{"compound": "Pt13Pd2", "space_group": "P-1, No. 2", "method": "DFT (r2SCAN)", "ρ [g/cm³]": 19.99, "mean nearest-neighbor separation [Å]": 2.760, "lattice parameter a [Å]": 6.222, "lattice constant b [Å]": 6.223, "cell parameter along the c axis [Å]": 6.809, "avg. NN distance at the Pt site (12 neighbors) [Å]": 2.782}
{"compound": "Ag4AuSc5", "space_group": "P4/mmm, No. 123", "method": "DFT (r2SCAN)", "ρ [g/cm³]": 7.146, "mean nearest-neighbor separation [Å]": 2.945, "lattice parameter a [Å]": 3.412, "cell parameter along the c axis [Å]": 17.03, "avg. NN distance at the Au site (8 neighbors) [Å]": 2.926}
{"compound": "YAgPo2", "space_group": "P4/mmm, No. 123", "method": "DFT (r2SCAN)", "ρ [g/cm³]": 8.224, "mean nearest-neighbor separation [Å]": 3.136}
{"compound": "CdZnCe", "space_group": "P63/mmc, No. 194", "method": "DFT (PBEsol)", "ρ [g/cm³]": 8.283, "mean nearest-neighbor separation [Å]": 2.910, "lattice parameter a [Å]": 4.848, "cell parameter along the c axis [Å]": 6.263, "avg. NN distance at the Cd site (3 neighbors) [Å]": 2.799}